DFT results

Within GFN1-xTB (tight binding), monoclinic ordered Ga0.75Al0.25N in Cm (+1% (100) biaxial strain) is found to have a mean atomic volume of 13 Å³ per atom.